Simulation summary

monoclinic ZnInF5 (space group C2/c, monoclinic), neutral fluorine vacancy (site 3 of 3), vs. pure elements, 28 atoms/cell
functional: HSE06 hybrid DFT
remark: doubtful: it includes the strain energy of another functional's geometry
defect formation energy: 4.7 eV

cubic Mo6PtGa (space group Pm-3, cubic)
functional: r2SCAN meta-GGA
lattice constant a: 4.964 Å

W2S5O (space group C2/m)
functional: r2SCAN meta-GGA
polycrystalline shear modulus in the Voigt-Reuss-Hill approximation: 14.46 GPa
Hill-averaged Young's modulus: 37.11 GPa
polycrystalline Poisson's ratio ν (Hill average): 0.283
vL (polycrystal): 3.379 km/s
polycrystalline shear wave velocity: 1.859 km/s
Debye temperature from elastic wave velocities: 205.7 K

hexagonal Ga2AlSb3 (space group P63mc, hexagonal), (10-10) surface, 3.7 Å thick
functional: r2SCAN meta-GGA
CBM depth below vacuum: 3.7 eV

triclinic CdHg3Mg2O6 (space group P1, triclinic)
functional: r2SCAN meta-GGA
enthalpy of formation: -1.3 eV atom⁻¹

trigonal Hf3ZrSe3Te5 (space group P3m1, trigonal), chlorine at the tellurium position (site 1 of 5), 1 out of 20
functional: MS0
DOS near EF (about ±0.4 eV): 0.259 states/eV per atom

LaGa2Si2 (space group P-3m1), As substituting for Si, 1 in 18
functional: HSE06 hybrid DFT
DOS near EF (about ±0.4 eV): 0.311 states/eV per atom

TaIr (space group P4/mmm), (110) surface, 4.0 Å film
functional: mBEEF
DOS near EF (about ±0.2 eV): 1.060 states/eV per atom

hexagonal SrTa4O11 (space group P6322, hexagonal), iron at the tantalum position (site 2 of 2), 1 out of 8
functional: TPSS
net spin magnetisation per cell: 3 μ_B
largest local spin magnetic moment μ_spin: 2.277 μ_B

tetragonal TiTa (space group P4/mmm, tetragonal)
functional: HSE06 hybrid DFT
DOS near EF (about ±0.4 eV): 1.325 states/eV per atom

monoclinic Fe7Ga3 (space group C2/m, monoclinic), (110) surface, 10.5 Å thick
functional: r2SCAN meta-GGA
surface energy γ: 2.2 J m-2

CaCu2As2 (space group P4/nmm), (100) surface, 8.2 Å film
functional: r2SCAN-L
electron work function: 4.2 eV

tetragonal In2GaP2Sb (space group I-4m2, tetragonal), (100) surface, 4.2 Å thick
functional: r2SCAN meta-GGA
ionization potential (IP): 4.7 eV

orthorhombic Cd2ZnS2Te (space group Imm2, orthorhombic)
functional: PET-MAD-S 1.6+D3(BJ) (machine-learned potential)
volume per atom: 26 Å^3/atom

tetragonal NdRuAsO (space group P4/nmm, tetragonal), (100) surface, 4.0 Å thick
functional: DFT (PBEsol)
total magnetic moment per atom: 0.7 μB per atom

cubic ScZrRuIr (space group F-43m, cubic), (110) surface, 11.4 Å thick
functional: OFR2
electron work function: 4.1 eV